Computed values

1. GaSb (No. 216), 1/2⟨110⟩{001} edge dislocation, Burgers vector 1/2⟨110⟩, line along ⟨110⟩, glide plane (001), core structure: 5/7 ring, dipole array with cores 22 Å apart: r2SCAN (remark: not checked against measurements; the cell has little or no gap, so it may not be converged; the crystal between the cell's cores is strongly sheared) min. bond angle (Ga core) 97 deg, maximum bond angle at the Ga core 133 deg
2. dissociative attachment of a free electron to SOBr2 (gas phase, products SBr2⁻ and O): ωB97M-V//ωB97X-D3(BJ) (remark: not checked against measurements) minimum energy thermochemically required for the reaction at 0 K 2.00 eV
3. clean Ta(110), surface Ta atom (bonded to H and 10 Ta, and to O of the adsorbate; level with the adsorbate-free surface's top heavy atom) beside reacted EtOH (split into C2H5O (on Ta) and H (on Ta)), coverage 0.81 per nm²: r2SCAN on r2SCAN+rVV10 geometries (remark: other products may be lower) ground-state Bader charge of Ta 0.39 e, Bader charge on Ta in the core-hole state, including the charge of the hole -0.30 e
4. wurtzite Al0.75Sc0.25N with 2.08% Y on the cation sublattice, stress-free, one quasi-random Al35Sc12YN48 cell, single domain: r2SCAN+rVV10 (remark: not checked against measurements) piezoelectric coefficient e33 2.23 C/m2, piezoelectric coefficient e31 -0.71 C/m2, piezoelectric coefficient e15 -0.30 C/m2, piezoelectric modulus e31,f of a laterally clamped film -1.89 C/m2
5. clean Ru(0001), reaction [CH3O3S]* + Ru(tmm)(CO)3 → [CH3O3S]Ru(tmm)(CO)2* + CO (Ru(tmm)(CO)3 = tricarbonyl(trimethylenemethane)ruthenium) at a full inhibitor layer of methanesulfonic acid (bound by MeSO3H → CH3SO3* + ½ H2; 5.7 per nm²), less one molecule per cell,, 1.57 nm² cell, gas at 10 Pa: transition-state theory on r2SCAN+rVV10 (remark: not checked against measurements; with estimated vibrations) common logarithm of the net per-site reaction rate in s⁻¹ at 150 °C, competition from other reactions ignored -11.8, common logarithm of the net per-site reaction rate in s⁻¹ at 250 °C, competition from other reactions ignored -9.8, common logarithm of the net per-site reaction rate in s⁻¹ at 350 °C, competition from other reactions ignored -8.4
6. solution-phase reaction H2O + Sc(OH)2(OScF(OH)(H2O))(H2O) → ScF(OH)2(H2O) + Sc(OH)3(H2O) (H2O solvent), undissociated molecules at 1 mol/L in pure water, no explicit solvent: LC-ωPBE-D3(BJ)/SMD//B3LYP-D4 (remark: checked against only a few measurements) Gibbs free energy of reaction at 25 °C 40.8 kJ/mol
7. theta-Al2O3 (C2/m), vacancy of Al next to a vacancy of O, charge +2, spin 3/2, on the Al site with 4 O at a mean 1.77 Å and the O site with 3 Al at a mean 1.83 Å, about Cs symmetry, nucleus: Al with 6 O at 1.85 to 1.93 Å, part of the defect, 3.52 Å from the atom with the most spin: PBEsol on HSE06 geometries (remark: the ground state is unsure; the isotropic part lacks core polarization) ²⁷Al isotropic hyperfine coupling constant -13.8 MHz, ²⁷Al anisotropic hyperfine constant b (A∥ = a + 2b) 0.21 MHz
8. polar orthorhombic (Pca21) HfO2 with Sc on 6.25% of the cation sites and Ta on 6.25% of the cation sites, stress-free, one quasi-random Hf28Sc2Ta2O64 cell, uniform polarization reversal with oxygen crossing the cation planes, through Pbcm: LDA (remark: the same calculation in r2SCAN+rVV10 missed its lab check; real films switch at far lower fields) E_c,int from the path's maximum slope, forward direction 18.5 MV/cm, intrinsic coercive field for backward switching, from the steepest slope of the energy path 18.4 MV/cm
9. amorphous In-Ga-Zn oxide (In:Ga:Zn = 1:1:4), Zn atom (bonded to 4 O; 2.47 Å from the defect) at an O vacancy (charge +2; the missing O was bonded to 1 In, 1 Ga and 1 Zn; nearest metals In at 2.3 Å, Zn at 2.5 Å, Ga at 2.7 Å, In at 3.4 Å and In at 3.5 Å): r2SCAN (remark: not checked against measurements; a learned potential made the glass; without the cell's charged background, about 0.2 eV higher per unit of positive charge; with the core hole its sign may differ) Zn 1s binding energy shift in the initial-state approximation, relative to the Zn mean in the pristine film 0.38 eV, initial-state Zn 1s core-level binding energy shift relative to the same atom in the defect-free structure 0.45 eV
10. a-SiO2 slab with 4.1 surface OH per nm², SiH4 adsorbed, 1.45 nm² cell, gas at 10 Pa: transition-state theory on HSE06-D3(BJ)//r2SCAN+rVV10 (remark: not checked against measurements; one patch of a glass that a learned potential made; the slab has a lower form) log10 of the fractional coverage of physisorbed or chemisorbed intact molecules in equilibrium with the gas at 250 °C, not counting reactions -6.7
11. single Ni atom on freestanding 1T-SnS2 monolayer with two S vacancies at nearest sites on opposite faces: HSE06+rVV10 on r2SCAN+rVV10 geometries (remark: not checked against measurements) energy barrier for passing through the monolayer from the landing site 1.63 eV
12. clean C54-TiSi2(001) surface, MoCl5 adsorbed on a full inhibitor layer of acetic acid (bound by AcOH → C2H3O2* + H*; 3.2 per nm²), 1.57 nm² cell: optB88-vdW//r2SCAN+rVV10 (remark: not checked against measurements; includes a rearrangement of the surface; the slab has a lower form) adsorption energy for molecular (undissociated) adsorption, negative if favorable -1.67 eV